Computed values

With PBEsol ΔSCF on r2SCAN+rVV10 geometries, we obtain for a surface Al atom (bonded to 3 N, and to C of the adsorbate; 1.8 Å below the adsorbate-free surface's top heavy atom) beside reacted InMe3 (split into C2H6In (on Al and F) and CH3 (on Al)) on AlN(0001) with 75% F coverage relative to the top-layer Al sites (1.00 nm⁻² coverage) (remark: its lab check passed, but had no case like this; the slab has an unscreened polarization field; the slab's own field lowers the top's lines by roughly 0.55 eV against the substrate's; its calibration, in a metal, may not carry over; other products may be lower) an Al 2p3/2 core-level binding energy (CLBE, from the surface's pre-adsorption vacuum level, aligned to one measured peak) of 80.22 eV.
Calculations on a surface Al atom (bonded to 3 O, and to O of the adsorbate; 0.1 Å below the adsorbate-free surface's top heavy atom) beside intact adsorbed acetylacetone (enol) on bare a-Al2O3 (0.90 nm⁻² coverage) with PBEsol ΔSCF on r2SCAN+rVV10 geometries (remark: one small patch, and a learned potential made the glass; its calibration, in a metal, may not carry over; at best metastable, as a reacted form is lower) yield an Al 2p3/2 core-level binding energy (CLBE, from the surface's pre-adsorption vacuum level, aligned to one measured peak) of 79.40 eV.